First-principles data

Crystal & Case & Functional & Remark & Result \\
\hline
amorphous In-Ga-Zn oxide (In:Ga:Zn = 1:3:2) & O atom (bonded to 1 In and 2 Ga at 1.85 to 2.22 Å), defect-free, quenched sample 7 & LAK on r²SCAN geometries & such values missed their lab check; a learned potential made the glass & ¹⁷O quadrupole coupling constant (C_Q) 2.82 MHz \\
amorphous InGaZnO4 & O atom (bonded to 2 In and 1 Ga at 1.82 to 2.19 Å), defect-free, quenched sample 8 & r²SCAN with semicore states & such values missed their lab check; a learned potential made the glass & ¹⁷O quadrupole coupling constant (C_Q) 4.86 MHz \\
a-In–Ga–Zn–O with cation ratio In:Ga:Zn = 2:1:1 & O atom (bonded to 3 In and 1 Ga; to 2 In and 1 Ga without the defect; 2.69 Å from the defect) at an O vacancy holding two H (charge 0; as two H on metals; the missing O was bonded to 4 In; nearest metals In at 1.9 Å, In at 2.4 Å, In at 2.6 Å, In at 3.5 Å and In at 3.6 Å) & LAK on r²SCAN geometries & such values missed their lab check; a learned potential made the glass; includes a lasting rearrangement of the glass; the sign means little, as η is near 1 & ¹⁷O quadrupole coupling constant (C_Q) 1.66 MHz \\
a-In–Ga–Zn–O with cation ratio In:Ga:Zn = 3:1:2 & O atom (bonded to 2 In and 2 Zn; 3.58 Å from the defect) at an O vacancy (charge +2; the missing O was bonded to 1 In, 1 Ga and 2 Zn; nearest metals Zn at 2.3 Å, In at 2.7 Å, Zn at 2.7 Å, Ga at 2.9 Å and Ga at 3.3 Å) & r²SCAN & such values missed their lab check; a learned potential made the glass & ¹⁷O quadrupole coupling constant (C_Q) -1.88 MHz; quadrupole asymmetry parameter η 0.07 \\
amorphous In-Ga-Zn oxide (In:Ga:Zn = 4:1:1) & O atom (bonded to 2 In and 1 Ga; 3.66 Å from the defect) at an O vacancy (charge 0; the missing O was bonded to 3 In and 1 Ga; nearest metals Ga at 1.5 Å, In at 1.8 Å, In at 2.3 Å, In at 2.8 Å and In at 3.8 Å) & HSE06 on r²SCAN geometries & such values missed their lab check; a learned potential made the glass & ¹⁷O quadrupole coupling constant (C_Q) 5.03 MHz \\
a-In–Ga–Zn–O with cation ratio In:Ga:Zn = 1:1:2 & O atom (bonded to 2 Ga and 1 Zn; 2.65 Å from the defect) at an O vacancy holding one H (charge -1; as H on metal; the missing O was bonded to 2 Ga and 1 Zn; nearest metals In at 1.8 Å, Zn at 2.1 Å, Ga at 2.7 Å, In at 3.0 Å and Ga at 3.1 Å) & HSE06 on r²SCAN geometries & such values missed their lab check; a learned potential made the glass; it may ionize in a larger cell; metals trap two of the electrons, and in HSE06 such forms are almost never as stable as charge +1 & ¹⁷O quadrupole coupling constant (C_Q) -3.87 MHz \\
a-In–Ga–Zn–O with cation ratio In:Ga:Zn = 5:1:3 & O atom (bonded to 4 In; 3.89 Å from the defect) at an O vacancy (charge 0; the missing O was bonded to 3 In and 1 Ga; nearest metals In at 2.0 Å, In at 2.1 Å, In at 2.3 Å, Ga at 2.6 Å and In at 3.5 Å) & r²SCAN & such values missed their lab check; a learned potential made the glass; it may ionize in a larger cell & ¹⁷O quadrupole coupling constant (C_Q) 2.37 MHz; quadrupole asymmetry parameter η 0.72 \\
a-In–Ga–Zn–O with cation ratio In:Ga:Zn = 2:2:1 & O atom (of a hydroxyl; neighbours Zn at 1.99 Å (which has 4 O), In at 2.16 Å (6 O), In at 2.51 Å (6 O); H at 0.971 Å; 0.97 Å from the defect) at interstitial H (charge +1; as a hydroxyl; nearest metals Zn at 2.3 Å, In at 2.5 Å, Zn at 2.6 Å, In at 2.6 Å and In at 2.8 Å) & LAK on r²SCAN geometries & such values missed their lab check; a learned potential made the glass & ¹⁷O quadrupole coupling constant (C_Q) -6.31 MHz; quadrupole asymmetry parameter η 0.39 \\